{"compound": "Zr3NbS8", "space_group": "R-3m", "method": "HSE12s", "density of states N(E) averaged over approximately EF ± 0.4 eV [states/eV per atom]": 0.296}